Compound; Symmetry; Case; Theory; Remark; Result
Co2FeNi2; R3m, No. 160; (11-20) slab, 7.4 Å slab; DFT-LDA; -; "density of states within about 0.2 eV of the Fermi energy 1.351 states/eV per atom; spin polarization near the Fermi level -71.22 %; largest on-site spin moment 3.072 μ_B"
Cu2MoNi; P4mm, No. 99; (110) slab, 7.3 Å slab; MS-PBEl; -; density of states within about 0.2 eV of the Fermi energy 0.678 states/eV per atom
Hf4S; P2/c, No. 13; (001) slab, 5.7 Å slab; DFT (PBEsol); -; density of states within about 0.2 eV of the Fermi energy 1.253 states/eV per atom
Ge2LaMgRh; I-4m2, No. 119; (100) slab, 10.4 Å slab; DFT (r2SCAN); -; density of states within about 0.2 eV of the Fermi energy 0.564 states/eV per atom
CrIr3; Pm-3m, No. 221; -; LDA (VWN); -; "density of states within about 0.2 eV of the Fermi energy 0.736 states/eV per atom; mean Fermi speed 5.482 10⁵ m/s; spin polarization near the Fermi level 38.19 %; largest on-site spin moment 1.410 μ_B"
Mo2Ru5; R-3m, No. 166; (10-11) slab, 9.3 Å slab; r2SCAN+D3(BJ)-ATM+SOC; -; density of states within about 0.2 eV of the Fermi energy 1.213 states/eV per atom
Al3Hf3Ni2Pd; P-62m, No. 189; (10-10) slab, 6.0 Å slab; r2SCAN+rVV10; -; density of states within about 0.2 eV of the Fermi energy 0.899 states/eV per atom
Cu5NiPt4; -; (100) slab, roughly 13 angstroms thick, using the ordered phase's crystallographic axes; hybrid DFT (HSE06); -; "density of states within about 0.2 eV of the Fermi energy 0.282 states/eV per atom; spin polarization near the Fermi level -14.73 %; largest on-site spin moment 1.410 μ_B"
BaIrGe; P213; (001) surface, 10.1 Å film; DFT (PBEsol); -; density of states within about 0.2 eV of the Fermi energy 0.456 states/eV per atom
Mn3P; I-4; (110) surface, 12.4 Å film; DFT (r2SCAN); -; "density of states within about 0.2 eV of the Fermi energy 0.514 states/eV per atom; spin polarization near the Fermi level -24.24 %; largest on-site spin moment 3.600 μ_B"
Mg3Ir2PdIn3; P-62m; (10-10) surface, 6.6 Å film; r2SCAN+SOC; -; density of states within about 0.2 eV of the Fermi energy 0.463 states/eV per atom
AlAuTa2; P4mm, No. 99; (110) slab, 4.0 Å slab; DFT (PBEsol); -; density of states within about 0.2 eV of the Fermi energy 0.905 states/eV per atom
CoMn2Zn; F-43m, No. 216; -; DFT (PBEsol); doubtful; "density of states within about 0.2 eV of the Fermi energy 0.776 states/eV per atom; mean Fermi speed 1.982 10⁵ m/s; spin polarization near the Fermi level 79.51 %; Hill-averaged shear modulus GH 73.69 GPa; VRH Young's modulus 191.6 GPa; second-order elastic constant C11 201.6 GPa"
Mn5Nb6Ru; Immm, No. 71; (001) slab, 19.4 Å slab; hybrid DFT (HSE06); -; density of states within about 0.2 eV of the Fermi energy 0.359 states/eV per atom
Sr2MgZn; -; (110) film, about 8 Å thick, with Ga for the outermost Mg; DFT-LDA; doubtful; density of states within about 0.2 eV of the Fermi energy 0.933 states/eV per atom
Ga3Ni2Ru; P4/mmm, No. 123; (110) slab, 8.5 Å slab; HISS+SOC; -; density of states within about 0.2 eV of the Fermi energy 0.270 states/eV per atom
Ag8In3; C2/m; (110) surface, 3.7 Å film; DFT (PBEsol); -; density of states within about 0.2 eV of the Fermi energy 0.419 states/eV per atom
Au2Ba3Ge4; C2/m, No. 12; (001) slab, 9.0 Å slab; DFT (PBEsol); -; density of states within about 0.2 eV of the Fermi energy 0.707 states/eV per atom
Cu2OTi3; P4132, No. 213; (001) slab, 8.3 Å slab; vdW-DF-cx; -; density of states within about 0.2 eV of the Fermi energy 1.003 states/eV per atom
C2InNb4Ni; P-6m2, No. 187; (11-20) slab, 6.2 Å slab; BLYP; -; density of states within about 0.2 eV of the Fermi energy 0.666 states/eV per atom
AuCuInTi; F-43m, No. 216; (110) slab, 4.5 Å slab; DFT (r2SCAN); -; density of states within about 0.2 eV of the Fermi energy 0.842 states/eV per atom
NiS4V2; C2/m, No. 12; -; TASK; -; density of states within about 0.2 eV of the Fermi energy 0.640 states/eV per atom
Hf5N4; R-3m; -; DFT (r2SCAN); -; density of states within about 0.2 eV of the Fermi energy 0.455 states/eV per atom
ordered Rb0.5K0.5N2; C2/m, No. 12; (010) slab, 8.9 Å slab; hybrid DFT (HSE06); -; density of states within about 0.2 eV of the Fermi energy 0.582 states/eV per atom